Task: estimate the PBEsol result for Fe on C's site in 4H-SiC (P63mc) (4H polytype, quasi-cubic (k) C site, charge +1, 1 unpaired electron, Fe relaxed off the site, like an interstitial beside a vacancy) (remark: from a small supercell, whose images affect the defect strongly).
Answer: Fe–Si distance (4th nearest Si among the neighbors of Fe and of its original site) 2.90 angstrom and Fe–Si bond-stretching force constant (4th closest Si atom among the neighbours of Fe and of its original site) -2.4 eV/Å²